First-principles data

hybrid DFT (HSE06) predicts that the (11-20) surface of AlBN2 (P3m1) (8.6 Å film) has an ionization energy of 5.91 eV.